Computed values

Compound & Space group & System & Theory & Remark & Result & experimental value \\
\hline
C₁₀H₁₈ & P2₁/c, #14 & at 1 GPa & DD-r²SCANH & - & calculated min. direct gap 9.664 eV & - \\
potassium aluminum hydride K₂AlH₅ & P4/mmm, #123 & - & PBEsol & - & calculated min. direct gap 2.561 eV & - \\
HfPbSiO₅ & C2/c, #15 & - & GLLB-SC & - & calculated min. direct gap 6.089 eV & - \\
double perovskite TaAlSr₂O₆ & Fm-3m, #225 & - & PBEsol & - & calculated min. direct gap 3.586 eV & - \\
beta-WO₃ & Pbcn, #60 & - & r2SCAN & - & calculated min. direct gap 1.904 eV & WO3 (P21/c): smallest direct gap 3.5 eV (direct optical gap, photoelectrochemical) \\
Ga₃InBP₅ & R3m, #160 & biaxial ε_∥ = -2.25%, (11-20) plane & GW (G0W0 from r²SCAN) & doubtful: the result may owe much to the strain of another method's geometry & calculated min. direct gap 0.764 eV & - \\
Cu₂ScLaCa₂Se₆ & Pm, #6 & - & MVS & - & calculated min. direct gap 0.900 eV & - \\
barium sulfide BaS & P6₃/mmc, #194 & - & r²SCANh & - & calculated min. direct gap 3.155 eV & BaS (phase not stated): smallest direct gap 3.94 eV (2 K, at X) \\
Zn₃MgS₃Te & P3m1, #156 & shear strain of +2.25% between the [0001] and [1-100] directions & r2SCAN & - & calculated min. direct gap 0.840 eV & - \\
InAlB2As4 & I-42m & - & HSE06 & - & calculated min. direct gap 1.090 eV; directionally averaged hole effective mass (harmonic mean) 0.205 m_0 & - \\
LiSiNO & Pmmn, #59 & - & HSE06 & - & calculated min. direct gap 5.574 eV & - \\
yttrium scandium oxide Y₃ScO₆ & R3, #146 & uniaxially strained by +0.8% along [0001] & r²SCAN+D3(BJ)-ATM & - & calculated min. direct gap 5.308 eV & - \\